TlRuO4 (C2/c); r²SCAN; net magnetic moment μ 0.0 Bohr magnetons per atom
LiFeSiO4 (Pc); GGA-PBE; net magnetic moment μ 0.0 Bohr magnetons per atom
K2PdAs2 (Cmcm); r²SCAN; net magnetic moment μ 0.1 Bohr magnetons per atom
TiTcO4 (C2/m); r²SCAN+U; net magnetic moment μ 0.0 Bohr magnetons per atom
Ba2CeUO6 (C2/m); r²SCAN+U; net magnetic moment μ 0.0 Bohr magnetons per atom
CaIr3Ge2 (Imma); r²SCAN; net magnetic moment μ 0.0 Bohr magnetons per atom
Cs2RbGdI6 (P31c); GGA-PBE; net magnetic moment μ 0.7 Bohr magnetons per atom
Ge5Sb2Te5 (Cm); optB86b-vdW; net magnetic moment μ 0.0 Bohr magnetons per atom
CaIrGe3 (I4mm); r²SCAN; net magnetic moment μ 0.0 Bohr magnetons per atom
P4O9 (R-3m); r²SCAN+D4; net magnetic moment μ 0.0 Bohr magnetons per atom
LuAlO3 (P63cm); r²SCAN; net magnetic moment μ 0.0 Bohr magnetons per atom
ZrNbCH (P-3m1); GGA-PBE; net magnetic moment μ 0.0 Bohr magnetons per atom
Tl2Ag2ZrTe4 (C222); r²SCAN+rVV10; net magnetic moment μ 0.0 Bohr magnetons per atom
NiPSe3 (C2/m); r²SCAN+rVV10; net magnetic moment μ 0.0 Bohr magnetons per atom
ThUF9 (P422); r²SCAN+U (remark: the magnetic order is undecided); net magnetic moment μ 0.1 Bohr magnetons per atom
ThV2O7 (P63/mmc); GGA-PBE; net magnetic moment μ 0.0 Bohr magnetons per atom
CoFeReO6 (P42nm); r²SCAN+U; net magnetic moment μ 0.0 Bohr magnetons per atom
KCaF3 (Pnma); r²SCAN+rVV10; net magnetic moment μ 0.0 Bohr magnetons per atom
NaCdF3 (R3c); r²SCAN; net magnetic moment μ 0.0 Bohr magnetons per atom
CsMnS2 (P-1); r²SCAN; net magnetic moment μ 0.0 Bohr magnetons per atom
BaPtGe (P213); GGA-PBE; net magnetic moment μ 0.0 Bohr magnetons per atom
Rh3HgPbS2 (R-3m); r²SCAN; net magnetic moment μ 0.0 Bohr magnetons per atom
PdPtAu (Cmcm); r²SCAN; net magnetic moment μ 0.0 Bohr magnetons per atom
ordered Cd0.25Zn0.75Te (I-42m); HSE; net magnetic moment μ 0.0 Bohr magnetons per atom